Calculated properties

AlPd2HfSr (I-4m2) by rVV10 → DOS near EF (about ±0.2 eV) 0.960 states/eV per atom